Simulation summary

Compound	Space group	Case	Method	Remark	Result
ScTaO₄ (scandium tantalate)	No. 36	-	r²SCAN	-	ε(0) 23.6
TaW₅	No. 65	under 6 GPa	HSE	-	electronic density of states near the Fermi level (within about 0.2 eV) 0.264 states/eV per atom
MgPdO₃	No. 182	-	r²SCAN+D3(BJ)	-	hole conductivity effective mass (directional harmonic mean) 3.167 m_0
ordered GaP₀.₂₅As₀.₂₅Sb₀.₅	No. 25	+1.5% strain along [010], no Poisson relaxation	GGA-PBEsol	-	strain energy 1.929 meV/atom; σ (uniaxial, tension positive) 1.674 GPa
WCo₂Ni	No. 123	-	GGA-PBEsol	-	bulk modulus B_0 297 GPa
ordered Cs₀.₇₅Rb₀.₂₅AsH	No. 1	-	GGA-PBEsol	-	cell volume per atom 26.9 Å³ per atom
Hf2ZrRh	P4/mmm	-1.6% uniaxial strain along [110]	r²SCAN	-	a 3.264 Å; c-axis length 7.389 Å; D_calc 11.63 g/cc; average nearest-neighbor distance ⟨d_NN⟩ 2.866 Å; shortest center-to-vertex distance in the Zr coordination polyhedron 3.093 Å; distance from zirconium to the furthest atom in its first coordination sphere 3.694 Å
Hf₂TiSeS₅	No. 1	-	optB88-vdW	doubtful: it includes the strain energy of another functional's geometry	E_f -1.71 eV/atom
TiCuZnAl	No. 47	-	rSCAN	-	electronic density of states near the Fermi level (within about 0.2 eV) 0.639 states/eV per atom; mean Fermi speed 3.864 10⁵ m/s
ordered Sc₀.₅Al₀.₅N	No. 123	biaxial ε_∥ = +2.4%, (001) plane	HSE	-	calculated minimum vertical band gap 1.872 eV
ordered Cs₀.₇₅Rb₁.₂₅Se	No. 6	lattice parameters set to Cs₃Rb₅Te₄ values	PET-OMAD-S (machine-learned potential)	-	lowest ω_opt(Γ) (< 0 if imaginary) 14.56 1/cm
ordered SrBr₀.₂₅Cl₁.₇₅	No. 6	-	GGA-PBEsol	-	speed of sound (shear waves, polycrystal) 1.831 km/s; Θ_D (elastic) 195.8 K
AuIn	No. 141	-	PET-MAD-S 1.6 (machine-learned potential)	-	cell volume per atom 19.9 Å³ per atom
Hg3PbSe4	P-43m	-	HSE	-	electron effective mass 0.34 m_0
ScCuSeTe	R-3m	-	GGA-PBEsol	-	lowest ω_opt(Γ) (< 0 if imaginary) 33.77 1/cm
Ca3Sc2O6	I4/mmm	-	r²SCAN	-	lowest ω_opt(Γ) (< 0 if imaginary) -103.5 1/cm; ε_∞ (isotropic average) 3.784; static refractive index n(0) averaged over directions 1.945; birefringence (n_e − n_o) -0.005
AuGaTe₂	No. 122	uniaxially strained by +1.2% along [110]	r²SCAN	-	lowest ω_opt(Γ) (< 0 if imaginary) 18.46 1/cm
RbBeSb	No. 187	-	r²SCAN	doubtful: two programs disagree under PBEsol	mean phonon thermal conductivity κ_ph at a temperature of 300 K 7.488 W/m·K; in-plane (⊥ c) lattice thermal conductivity at 300 K 10.01 W/m·K; isotopically pure lattice thermal conductivity κ_pure at 300 K, averaged over x, y and z 7.601 W/m·K
CuHg₂AlSe₄	No. 121	-	PET-OMAD-S (machine-learned potential)	-	cell volume per atom 24.8 Å³ per atom
InRhF₆	No. 148	-	GGA-PBEsol	-	electron effective mass 2.29 m_0
Ti2Ru	P4/mmm	-	rev-vdW-DF2	doubtful: it includes the strain energy of another functional's geometry	E_f -0.51 eV/atom
Sc₄Ru₃In	No. 123	-	PET-OMat-S (machine-learned potential)	-	elastic stiffness coefficient c44 51.10 GPa; VRH Poisson's ratio 0.313; polycrystalline longitudinal sound velocity 5.138 km/s; speed of sound (shear waves, polycrystal) 2.680 km/s; Θ_D (elastic) 341.3 K
Zr₂VMo	No. 166	-	r²SCAN	-	elastic stiffness coefficient c33 176.4 GPa; elastic stiffness coefficient c44 45.25 GPa; largest local magnetic moment (spin contribution) 2.494 μ_B; VRH Poisson's ratio 0.365; polycrystalline longitudinal sound velocity 5.033 km/s; speed of sound (shear waves, polycrystal) 2.323 km/s
SrCa₂O₃	No. 164	-	GGA-PBEsol	-	elastic stiffness coefficient c13 62.00 GPa; elastic stiffness coefficient c33 200.1 GPa; elastic stiffness coefficient c44 74.93 GPa; VRH Poisson's ratio 0.229; polycrystalline longitudinal sound velocity 7.032 km/s; speed of sound (shear waves, polycrystal) 4.171 km/s